DFT results

According to HSE, Li2HgBr4 (I-4) has a relative energy E_rel (reference: I-42m ordering) of 0.451 meV/atom.
According to GGA-PBEsol, BeCu2ZrS4 (Ama2) has a relative energy E_rel (reference: I-42m ordering) of -36.28 meV/atom.
At the SOGGA11 level, ordered HgS0.25Se0.25Te0.5 (P1) (remark: doubtful: it includes the strain energy of another functional's geometry) shows a relative energy E_rel (reference: I-42m ordering) of -2.569 meV/atom.
According to B3PW91, Cu2CdSiTe4 (C2) (remark: doubtful: it includes the strain energy of another functional's geometry) has a relative energy E_rel (reference: I-42m ordering) of 16.76 meV/atom.
At the r²SCAN level, AgCd2GaO4 (Aem2) shows a relative energy E_rel (reference: I-42m ordering) of 30.40 meV/atom.
At the HISS level, CuGa2Te4 (Ama2) (remark: doubtful: it includes the strain energy of another functional's geometry) shows a relative energy E_rel (reference: I-42m ordering) of 7.787 meV/atom.
According to GGA-PBEsol, Cu2ZnGeSe4 (C2) has a relative energy E_rel (reference: I-42m ordering) of -5.180 meV/atom.
According to HSE, Cu2CdHfSe4 (Aem2) (remark: doubtful: it includes the strain energy of another functional's geometry) has a relative energy E_rel (reference: I-42m ordering) of 84.41 meV/atom.